Calculated properties

Ge4STe3 in R3m (-0.5% biaxial strain in the (0001) plane) was studied in r2SCAN, where its total energy per atom referenced to zero strain equals 0.341 meV/atom and its ⟨σ$_{∥}$⟩ (tension positive) equals -0.392 GPa.